Calculated properties

LAK + defect scattering theory run on TiSi2 (Fddd, orthorhombic), F_i center, with a the shortest axis and c the longest (remark: not checked against measurements; a host atom left its site as it relaxed) finished: average residual resistivity per at.% over crystal directions, dilute limit = 21.8 μΩ cm per at.%
LAK + defect scattering theory run on W (Im-3m), Re on W's site (remark: spin-orbit coupling would change it) finished: residual resistivity per atomic percent in the dilute limit = 0.692 μΩ cm per at.%